Computed values

1. zinc-blende aluminium antimonide, B_{i} defect: r2SCAN+rVV10 shortest B–Al separation, defect charge -1 2.11 angstrom